According to ωB97M-V//ωB97X-D3(BJ), the gas-phase dissociation InMe2(CH2Ph)⁻ → InMe(CH2Ph)⁻ + CH3 (remark: not checked against measurements) has a dissociation energy at 0 K of 1.64 eV.
According to r2SCAN+rVV10//rev-vdW-DF2, the reaction C2H5* → CH3CH* + H* on Si-terminated CoSi2(111) (remark: not checked against measurements) has a reaction energy (each species adsorbed separately) of 0.19 eV.
At the r2SCAN ΔSCF on r2SCAN+rVV10 geometries level, a surface O atom (bonded to H and Zn, and to C of the adsorbate; donating an H bond to O; 0.6 Å above the adsorbate-free surface's top heavy atom) beside intact adsorbed acetic acid on (0001) face of wurtzite-structure ZnO after hydroxylation, carrying 5.6 OH bridges per nm² (adsorption density 0.92 nm⁻²) (remark: the slab has an unscreened polarization field; at best metastable, as a reacted form is lower; a bond of the surface opens) shows a final-state (screening) part of the O 1s shift (relative to the substrate's own line) of 1.16 eV.
According to scalar-relativistic CCSD(T), an isolated pair of neutral Sr and Bi atoms (lowest electronic state found, relative to the separate atoms) (remark: not checked against measurements; lacks spin-orbit coupling, which matters here) has an interaction energy (1.8 Å apart) of 16.17 eV, an interaction energy (2 Å apart) of 8.032 eV, an interaction energy (2.2 Å apart) of 3.814 eV and an interaction energy (2.4 Å apart) of 1.672 eV.
At the transition-state theory on r2SCAN+rVV10 level, Mo adatom (single) on Mo(110), top layer Mo_3Au in composition (remark: not checked against measurements; the adatom is metastable, as it's lower once it enters or rearranges the surface; the added element's arrangement is assumed; the prefactor is assumed, and may be tenfold off) shows a rate per path of exchange with a surface atom (25 °C) of 0.00018 s⁻¹, a rate per path of exchange with a surface atom (100 °C) of 0.32 s⁻¹, a rate per path of exchange with a surface atom (250 °C) of 1600 s⁻¹ and a rate per path of exchange with a surface atom (400 °C) of 180000 s⁻¹.
At the rev-vdW-DF2 level, an adlayer of atomic Si on Co(0001) (0.85 nm² cell) (remark: not checked against measurements; at best metastable in rev-vdW-DF2) shows a mean formation energy per adsorbate (16.5 per nm², against SiH4(g) and H2(g)) of -0.65 eV.
According to RPBE, atomic N adsorbed on Ru(0001), with a full layer of H in fcc hollows (coverage 0.99 per nm²) (remark: not checked against measurements; at best metastable, as a reacted form is lower in r2SCAN+rVV10; a bond of the surface opens) has an adsorption energy (negative if bound) of -3.99 eV and an adsorption energy (against half a free N2 molecule) of 1.07 eV.
At the r2SCAN+rVV10 level, 1L-MoS2 after adsorption of 11.5 F/nm² (1.40 nm² surface cell) (remark: a rebuilt layer, which a real surface needn't reach; its electronic state is in doubt) shows a mean Bader charge (added F bonded to 1 Mo, with at least one of those over 0.6 Å above it) of -0.60 e and a mean F-Mo bond length (added F bonded to 1 Mo, with at least one of those over 0.6 Å above it) of 1.850 Å.
According to optB88-vdW//r2SCAN+rVV10, the reaction tBuCOOH → O2CtBu* + H* (by O-H scission; tBuCOOH = pivalic acid) on a-HfO2 with a surface OH coverage of 6.7 per nm² (1.19 nm² supercell) (remark: not checked against measurements; one patch of a glass that a learned potential made; other bonds change too) has a reaction energy (from the separated reactants to the adsorbed products) of -1.67 eV.
At the optB88-vdW//rev-vdW-DF2 level, cyclo[C(CH2CH3)(SiCl3)CHCHCHCH] on Ni-terminated δ-Ni2Si(100) (axes b < a < c) (remark: the same calculation in rev-vdW-DF2 missed its lab check) shows an adsorption energy (negative if bound) of -1.99 eV and a formation energy (against CH4(g), SiH4(g), HCl(g) and H2(g)) of 2.52 eV.
According to r2SCAN ΔSCF on r2SCAN+rVV10 geometries, a C atom (in CH3; bonded to 3 H, and to 2 Ru of the surface) of reacted AlMe2(OiPr) (split into C4H10AlO (on Al and Ru) and CH3 (on Ru)) on bare RuAl(110) (coverage 1.00 per nm²) (remark: not checked against measurements; other products may be lower) has a core-level C 1s binding-energy shift (relative to C bonded to 3 H and Al in gaseous AlMe2(OiPr), after adding the adsorbate-free surface's work function) of -0.89 eV, an initial-state part of the C 1s shift (relative to C bonded to 3 H and Al in gaseous AlMe2(OiPr), after adding the adsorbate-free surface's work function) of 2.30 eV and a final-state (screening) part of the C 1s shift (relative to C bonded to 3 H and Al in gaseous AlMe2(OiPr), after adding the adsorbate-free surface's work function) of -3.19 eV.
According to PBE0-D3(BJ), the gas-phase reaction SiCl3(NEt2) → SiCl2(NEt2) + Cl has a Si-Cl distance to the leaving ligand in the reactant of 2.049 Å, a total Wiberg-Mayer bond order to the leaving ligand of 0.85, a relaxed force constant of the bond that breaks of 269 N/m, a Bader charge on the leaving ligand in the reactant of -0.77 e and an electronic dissociation energy to unrelaxed fragments of 460 kJ/mol.
At the PBE0-D3(BJ) level, the gas-phase reaction MgI2 + H2O → MgI(OH) + HI (remark: not checked against measurements) shows a reaction enthalpy at 298 K of 86.9 kJ/mol and a reaction entropy at 298 K and 1 bar of 17 J/(mol K).
At the PBEsol on r2SCAN geometries level, an extra Li atom in amorphous Ta50Si20N30 (relaxed from the largest voids, mean over sites) (remark: not checked against measurements; a learned potential made the glass) shows a solution energy (against bulk Li) of -0.11 eV.
According to ωB97X-D3(BJ), the transition state for gas-phase ligand exchange between MoO2Br2 and AlH3 to give MoH(O)2Br and AlH2Br (via the spin-singlet route) has a Mo-Br distance (breaking bond) of 2.51 Å, a Mo-Br Mayer bond order (breaking bond) of 1.00, a Al-H distance (breaking bond) of 2.29 Å, a Al-H Mayer bond order (breaking bond) of 0.08, a Mo-H distance (forming bond) of 1.69 Å and a Mo-H Mayer bond order (forming bond) of 0.82.
According to r2SCAN-D4//ωB97X-D3(BJ), the gas-phase dissociative ionization e⁻ + SiMe(OMe)3 → Si(OMe)3 + CH3⁺ + 2 e⁻ (remark: not checked against measurements) has a thermochemical threshold energy at 0 K of 13.95 eV.
According to r2SCAN-D4//ωB97X-D3(BJ), the gas-phase dissociative ionization e⁻ + SiMe2(NiPr2) → SiMe(NiPr2)⁺ + CH3 + 2 e⁻ (remark: not checked against measurements) has a thermochemical threshold energy at 0 K of 9.05 eV.
At the ωB97M-V//ωB97X-D3(BJ) level, the dipolar dissociation (DD) channel e⁻ + BH2Br → H⁻ + [BHBr]⁺ + e⁻ (gas phase) (remark: not checked against measurements) shows a thermochemical threshold energy at 0 K of 11.07 eV.
According to r2SCAN+rVV10, Pca2₁ Hf0.5Zr0.5O2 with 3.12% Ca on cation sites, compensated by vacancies on 1.56% of O sites ((111) film, ε_xx = ε_yy = -1%, single SQS cell (Zr16Hf15CaO63), lowest unconstrained switching pathway found, 32 f.u. switched) has a volume per cation site (at the transition state) of 33.63 Å³ and a calculated band gap (at the transition state) of 4.09 eV.
According to HSE06 on r2SCAN geometries, an In atom (bonded to 6 O; 3.42 Å from the defect) at an O vacancy holding two H (charge 0; as two H on metals; the missing O was bonded to 4 In; nearest metals In at 2.1 Å, In at 2.2 Å, In at 2.3 Å, In at 2.3 Å and In at 3.4 Å) in amorphous multicomponent oxide with In, Ga and Zn cations in a mole ratio of 10:1:1 (remark: such values missed their lab check, which had only other elements; a learned potential made the glass) has a quadrupole coupling C_Q of ¹¹⁵In of 129 MHz.
At the scalar-relativistic MP2 level, an isolated pair of neutral Fe and Y atoms (lowest electronic state found, relative to the separate atoms) (remark: not checked against measurements; less sure, as one determinant describes the pair poorly) shows an interaction energy (2 Å apart) of 1.252 eV.
According to ωB97X-D3(BJ), gaseous Nb(OEt)5 (name: pentaethoxoniobium) has a Hirshfeld charge on the Nb atom of 0.97 e, a least positive Hirshfeld charge on one ethoxo ligand of -0.20 e and a most positive Hirshfeld charge on one ethoxo ligand of -0.18 e.
At the HSE06 (relaxed in HSE06) level, a-InGaZnO (In:Ga:Zn = 1:4:1) with one O atom replaced by N (site: O, original bonds: O–Ga 1.81 Å, O–Ga 1.93 Å, O–Ga 1.94 Å) (remark: a learned potential made the glass; not checked against measurements, and a related check on crystals missed; the RPA puts such levels lower in energy; one site in one model; includes a lasting rearrangement of the glass) shows a transition level below conduction band (+1/-1) of 1.43 eV.
According to r²SCAN, an O atom (bonded to 2 Ga and 1 Zn; 3.60 Å from the defect) at interstitial H (charge +1; as a hydroxyl; nearest metals Ga at 2.4 Å, Ga at 2.5 Å, Zn at 2.8 Å, Zn at 2.9 Å and Zn at 3.3 Å) in gallium zinc oxide (amorphous, 2 Ga per 1 Zn) (remark: not checked against measurements; a learned potential made the glass; includes a lasting rearrangement of the glass; without the cell's charged background, about 0.2 eV higher per unit of positive charge; with the core hole its sign may differ) has an initial-state O 1s binding-energy shift (relative to its element's mean in the defect-free film) of 0.12 eV and an initial-state O 1s binding-energy shift (relative to the same atom without the defect) of 0.27 eV.
According to HSE06, F on C's site in 3C-SiC (space group F-43m) (3C polytype, charge +2, spin 1/2, about C3v symmetry, nucleus: C with 4 Si at 1.87 to 1.89 Å, 4.53 Å from the atom with the most spin, mean of 3 alike) (remark: probably depends on the cell's size) has an isotropic ¹³C hyperfine coupling a of 16.3 MHz, an axial ¹³C hyperfine coupling b (A∥ = a + 2b) of 0.23 MHz, a net spin on the atom (in its Voronoi cell) of 0.005 electrons, a net s spin on the atom (in its PAW sphere) of 0.002 electrons and a net p spin on the atom (in its PAW sphere) of 0.001 electrons.
According to r2SCAN-D4//ωB97X-D3(BJ), the gas-phase reaction e + Ir(NH3) → NH3⁺ + Ir + 2e (remark: not checked against measurements) has a thermochemical threshold energy at 0 K of 10.96 eV.
According to HSE06, Pt_Hf in HfZrO4 (HZO) (space group No. 7) (total magnetic moment 0 μB for q = -2 and 1 μB for q = -3, metastable configuration at q = -3) (remark: one charge is never the lowest (negative U); such barriers missed their lab check, and real ones can be far lower) has a classical capture barrier from the configuration-coordinate curves (electron capture at charge -2) of 0.06 eV and a Marcus capture barrier (electron capture at charge -2) of 0.06 eV.
At the LAK with a full core hole on r2SCAN geometries level, an O atom (neighbours Zn at 1.99 Å (which has 4 O), In at 2.13 Å (5 O), In at 2.29 Å (5 O), In at 2.37 Å (6 O)) in amorphous InGaZnO4 generated with a cooling rate of 270 K/ps (non-defective cell, melt-quench realization 3, spectrum broadened by 1 eV, photon energies calibrated using the experimental ZnO peak) (remark: not checked against measurements; a learned potential made the glass) shows a peak cross-section of the O K-edge absorption (1st of 3 peaks) of 0.86 Mb, a peak cross-section of the O K-edge absorption (2nd of 3 peaks) of 0.88 Mb and a peak cross-section of the O K-edge absorption (3rd of 3 peaks) of 0.87 Mb.
According to PW6B95-D3(BJ) on a saddle from the learned potential OrbMol-v2, the gas-phase ligand exchange Rh(acac)(cod) + Al(CH3)3 → Rh(CH3)(cod) + Al(acac)(CH3)2 (acac: acetylacetonate, cod: 1,5-cyclooctadiene) (remark: not checked against measurements; DFT didn't confirm this saddle) has a transition-state electronic energy relative to the separated reactants (singlet path, step 1 of 2) of -69.5 kJ/mol.
According to HSE06//r2SCAN+rVV10, α-cristobalite SiO2(101) with 4.9 F per nm², after replacing 2.5 O per nm² by 2 F each (1.63 nm² cell) has a shift of the vacuum level from the unmodified surface (against the potential deep in the slab) of 0.09 eV.
At the B2GP-PLYP-D3(BJ)//ωB97X-D3(BJ) level, gaseous Mo(PF3)2 (name: bis(trifluorophosphine)molybdenum) (remark: not checked against measurements; a ground state's spin is unsure) shows a vertical ionization energy of 7.84 eV, an adiabatic ionization energy of 6.94 eV, a vertical electron affinity of 1.43 eV and an adiabatic electron affinity of 1.89 eV.
At the HSE06 ΔSCF on r2SCAN+rVV10 geometries level, an F atom (bonded to Ti; one of 2 alike) of intact adsorbed TiF4 on β-Si3N4 (0001) facet functionalized with NH2 at 6.0/nm² and NH at 6.0/nm² (adsorption density 0.67 nm⁻²) (remark: its lab check passed, but had no case like this) shows a core-level F 1s binding energy (from the vacuum level of the adsorbate-free surface, calibrated to one measured line) of 688.75 eV.